crystal  system  functional  remark  result
anatase TiO2 co-doped with 1 Y substituting for Ti and 1 interstitial H per 8 formula units  stress-free P1 structure, lowest-energy arrangement identified, parent anatase axes, a ≤ b  PBEsol on r²SCAN+rVV10 geometries  not checked against measurements  mean Born effective charge of O along a -2.88 e; mean Born effective charge of O along b -3.06 e; mean Born effective charge of O along c -2.67 e; mean Born effective charge of H along a 0.34 e; mean Born effective charge of H along b 0.79 e; mean Born effective charge of H along c 0.39 e
LaAlO3 crystallized in a perovskite lattice  (110) layer biaxially strained by +2%, C2/c space group, pseudocubic a axis no longer than b  PBEsol on r²SCAN+rVV10 geometries  not checked against measurements  mean Born effective charge of O along a -2.44 e; mean Born effective charge of O along b -2.44 e; mean Born effective charge of O along c -2.48 e
anatase TiO2 with 2 Al for Ti and 1 O vacancy in 16 formula units  lowest arrangement found, stress-free, space group P2/m, the ideal anatase cell's axes a ≤ b  PBEsol on r²SCAN+rVV10 geometries  not checked against measurements; its symmetry isn't settled  mean Born effective charge of O along a -3.06 e; mean Born effective charge of O along b -2.90 e; mean Born effective charge of O along c -2.71 e
TiO2:Si (rutile, 1 Si_Ti in 8 f.u.)  C2/m phase in a (001) film, misfit strain um = -2%, referred to ideal rutile axes a ≤ b  PBEsol on r²SCAN+rVV10 geometries  not checked against measurements  mean Born effective charge of O along a -2.99 e; mean Born effective charge of O along b -2.99 e; mean Born effective charge of O along c -3.47 e
TiO2/GeO2 superlattice (rutile phase, (100) stacking)  7 + 1 cation layers per period, relaxed at zero stress, P2/m, referred to the ideal rutile unit cell axes  PBEsol on r²SCAN+rVV10 geometries  not checked against measurements  mean Born effective charge of O along a -2.93 e; mean Born effective charge of O along b -2.95 e; mean Born effective charge of O along c -3.63 e
SrTiO3 crystallized in a perovskite lattice  (001) film clamped to the lattice of SrNbO3, space group Ima2, pseudocubic axes a ≤ b  PBEsol on r²SCAN+rVV10 geometries  not checked against measurements  mean Born effective charge of O along a -2.78 e; mean Born effective charge of O along b -2.78 e; mean Born effective charge of O along c -3.14 e
perovskite PbTiO3  (001) film at +2% biaxial strain, space group Amm2, pseudocubic axes a ≤ b  PBEsol on r²SCAN+rVV10 geometries  not checked against measurements  mean Born effective charge of O along a -3.06 e; mean Born effective charge of O along b -3.06 e; mean Born effective charge of O along c -3.34 e
TiO2:Te (rutile, 2 Te_Ti in 8 f.u.)  single stress-free SQS cell, Cm, axes as in undistorted rutile, a ≤ b  PBEsol on r²SCAN+rVV10 geometries  not checked against measurements  mean Born effective charge of O along a -2.95 e; mean Born effective charge of O along b -2.95 e; mean Born effective charge of O along c -3.56 e
LaLuO3 crystallized in a perovskite lattice  (001) layer biaxially strained by +1%, P21/m space group, pseudocubic a axis no longer than b  PBEsol on r²SCAN+rVV10 geometries  not checked against measurements  mean Born effective charge of O along a -2.71 e; mean Born effective charge of O along b -2.53 e; mean Born effective charge of O along c -2.71 e
rutile TiO2 with 2 Si for Ti in 8 formula units  one quasi-random cell, stress-free, space group Cm, the ideal rutile cell's axes a ≤ b  PBEsol on r²SCAN+rVV10 geometries  not checked against measurements  mean Born effective charge of O along a -2.67 e; mean Born effective charge of O along b -2.67 e; mean Born effective charge of O along c -3.22 e
rutile TiO2 with 3 Ge for Ti in 8 formula units  one quasi-random cell, stress-free, space group C2/m, the ideal rutile cell's axes a ≤ b  PBEsol on r²SCAN+rVV10 geometries  not checked against measurements  mean Born effective charge of O along a -2.68 e; mean Born effective charge of O along b -2.68 e; mean Born effective charge of O along c -3.11 e
(La, Al) co-substituted perovskite SrTiO3 (1 La on Sr sites and 1 Al on Ti sites per 4 formula units)  lowest-energy arrangement identified, (001) epitaxial film, biaxial misfit strain -2%, P2, apc ≤ bpc  PBEsol on r²SCAN+rVV10 geometries  not checked against measurements; for one orientation of the dopants  mean Born effective charge of O along a -2.92 e; mean Born effective charge of O along b -2.99 e; mean Born effective charge of O along c -2.90 e
anatase TiO2 with 1 Be for Ti and 2 interstitial H in 16 formula units  lowest arrangement found, stress-free, space group P1, the ideal anatase cell's axes a ≤ b  PBEsol on r²SCAN+rVV10 geometries  not checked against measurements  mean Born effective charge of O along a -3.11 e; mean Born effective charge of O along b -3.14 e; mean Born effective charge of O along c -2.69 e; mean Born effective charge of H along a 0.86 e; mean Born effective charge of H along b 0.77 e; mean Born effective charge of H along c 0.54 e
rutile-structured TiO2 with 2 yttrium substituted for titanium and 2 interstitially incorporated lithium per 8 formula units  lowest arrangement found, stress-free, space group Ima2, the ideal rutile cell's axes a ≤ b  PBEsol on r²SCAN+rVV10 geometries  not checked against measurements  mean Born effective charge of O along a -2.61 e; mean Born effective charge of O along b -2.61 e; mean Born effective charge of O along c -2.88 e; mean Born effective charge of Li along a 1.12 e; mean Born effective charge of Li along b 1.12 e; mean Born effective charge of Li along c 0.94 e
perovskite SrTiO3 with 6 La for Sr and 6 Al for Ti in 8 formula units  one quasi-random cell, stress-free, space group Ama2, pseudocubic axes a ≤ b ≤ c  PBEsol on r²SCAN+rVV10 geometries  not checked against measurements  mean Born effective charge of O along a -2.59 e; mean Born effective charge of O along b -2.57 e; mean Born effective charge of O along c -2.57 e
(Mg + F)-doped rutile TiO2 (8-f.u. cell, 1 Ti replaced with Mg, 2 O replaced with F)  lowest-energy configuration found, zero stress, space group C2/m, axes of the ideal rutile cell with a ≤ b  PBEsol on r²SCAN+rVV10 geometries  not checked against measurements  mean Born effective charge of O along a -2.73 e; mean Born effective charge of O along b -2.73 e; mean Born effective charge of O along c -3.43 e; mean Born effective charge of F along a -1.67 e; mean Born effective charge of F along b -1.67 e; mean Born effective charge of F along c -1.58 e